DFT results

crystal; symmetry; system; method; isotropic surface stress f (tensile positive) [N/m]
La6SbP2Te3 (001) surface; C2/m; top layer half a layer of Sb, then La; r2SCAN+rVV10; 0.8
EuAuIn4 (010) surface; Cmcm; top layer half a layer of In, then In; r2SCAN; 0.8
PdPb2 (110) surface; I4/mcm; top layer half a layer of Pb, then Pb; r2SCAN; 1.3
Sc3C; R-3m; (01-12) surface, ending in Sc over ScC; r2SCAN; 1.2
Ca2Ru3O8 (100) surface; C2/m; top layer Ca, then 2 O; r2SCAN; 0.9
Ca5GeSe6; C2/m; (131) surface, ending in Ca5GeSe6 over Ca5GeSe6; r2SCAN+rVV10; 0.8
SnSiO3 (010) surface; P2/c; top layer Sn2O2 (out of Sn2O6), then 4 O (out of Sn2O6) and 2 Si; r2SCAN; -0.1
TaPt3 (001) surface; Pmmn; top layer 2 Pt, then TaPt; r2SCAN; 2.9
trichromium silicide (Cr3Si); Pm-3n; (110) surface, top layer half a layer of Cr, then Cr and Si; r2SCAN; -2.1
pentafluorophenylsilver (AgC6F5); Cmcm; (110) surface, top layer F, then F, C, CF and C; r2SCAN+rVV10; 0.0
Sn2(BF4)F3; Pnma; (001) surface, ending in Sn over F; r2SCAN+rVV10; 0.1
MgCd4S5 (11-20) surface; R3m; top layer MgCd4S5, then MgCd4S5; r2SCAN+rVV10; 0.1
Cu6SnWSe8 (110) surface; F-43m; top layer half a layer of Cu4Se4, then Cu2SnWSe4; r2SCAN; 0.0
Mg5Pt4Au (001) surface; P4/mmm; top layer half a layer of Au, then Mg; r2SCAN; 1.5
La4PSe3; Cmmm; (110) surface, ending in half a plane of Se over 2 La; r2SCAN+rVV10; 0.4
Zr6Pd7Al16 (100) surface; Fm-3m; top layer half a layer of Pd, then Zr; r2SCAN; 1.5